DFT results

According to r2SCAN+rVV10, an unsupported 8-cation-layer HfO2 (110) slab cleaved from the monoclinic P21/c phase (HCl adsorbed on both faces, 1 per 38 Å² on each) (remark: not checked against measurements) has an effective coordination number in cation layer 1 (counted from the surface, mean of both faces) of 5.9, an effective coordination number in cation layer 2 (counted from the surface, mean of both faces) of 6.8, an effective coordination number in cation layer 3 (counted from the surface, mean of both faces) of 6.7 and an effective coordination number in cation layer 4 (counted from the surface, mean of both faces) of 6.8. At the r2SCAN+rVV10 level, a vacuum-separated Hf0.5Zr0.5O2 (111) slab containing 5 cation planes and constructed from the non-centrosymmetric orthorhombic structure (space group Pca2_1) (polar c axis, alternating Hf and Zr planes, 1×2 supercell, 3 F⁻ adsorbed on the positive surface and 3 O replaced by F on the negative surface per 91 Å² cell) (remark: not checked against measurements) shows an effective coordination number in cation layer 1 (counted from the polarization's positive face) of 5.8, an effective coordination number in cation layer 2 (counted from the polarization's positive face) of 6.9, an effective coordination number in cation layer 3 (counted from the polarization's positive face) of 6.7, an effective coordination number in cation layer 4 (counted from the polarization's positive face) of 6.7 and an effective coordination number in cation layer 5 (counted from the polarization's positive face) of 5.9. According to r2SCAN+rVV10, an unsupported 2-cation-layer ZrO2 (111) slab cleaved from the monoclinic P21/c phase (4 O removed per 49 Å² of each surface, with 2 F added in place of each) (remark: not checked against measurements) has an effective coordination number in cation layer 1 (counted from the surface, mean of both faces) of 6.2.